Calculated properties

Ge(100)-(2×1)-Cl with Cl–Ge–Ge–Cl dimers, after uptake of 18.8 O per nm², removal of one surface atom as GeCl(g), periodic surface cell, 1.28 nm² in area by rev-vdW-DF2//r2SCAN+rVV10 (remark: not checked against measurements; a rebuilt layer, which a real surface needn't reach; an upper bound) => removal energy at the easiest site found, with any ligands taken from the surface 3.06 eV